Computed values

SeSiZr3 (Cmcm), (001) plane strained biaxially by +2.4%, remaining dimensions unchanged; LDA; electronic density of states near the Fermi level (within about 0.2 eV) 0.715 states/eV per atom
C15 HfV2 (Fd-3m); PBEsol; electronic density of states near the Fermi level (within about 0.2 eV) 2.118 states/eV per atom
Ca2La4Sn2PN (I4/mmm); MS0; electronic density of states near the Fermi level (within about 0.2 eV) 0.529 states/eV per atom
Al3Ir2NiTi3 (P-62m), (0001) plane strained biaxially by +4.5%, remaining dimensions unchanged; r²SCAN+rVV10; electronic density of states near the Fermi level (within about 0.2 eV) 0.319 states/eV per atom; strain energy per atom 75.10 meV per atom; mean in-plane normal stress in the tension-positive convention 16.39 GPa